DFT results

| compound | symmetry | case | method | result |
|---|---|---|---|---|
| monoclinic RbTlPdF₃Br | #6 | +1% biaxial strain in the (001) plane | vdW-DF | energy difference ΔE with respect to the unstrained lattice 0.574 meV per atom; average in-plane normal stress (+ tensile, − compressive) 0.366 GPa |
| tetragonal RbNaMg₂As₂ | #99 | - | MACE-MPA-0 (machine-learned potential) | C44 1.86 GPa; Poisson's ratio (Voigt–Reuss–Hill average) 0.334; polycrystalline longitudinal elastic wave velocity v_l 3.249 km s⁻¹; polycrystalline transverse sound velocity 1.622 km s⁻¹; Debye temperature from elastic constants 177.9 K |